Calculated properties

Q: What does r2SCAN give for YbCuW<sub>2</sub>O<sub>8</sub> (space group P2/c, No. 13)?
A: The plasma frequency is 0.50 eV, the rms Fermi velocity is 0.43 ×10⁵ m/s, the resistivity times mean free path is 99.1 ×10⁻¹⁶ Ω m², the lowest plasma frequency is 0.32 eV, the highest plasma frequency is 0.65 eV and the resistivity times mean free path along best axis is 68.0 ×10⁻¹⁶ Ω m².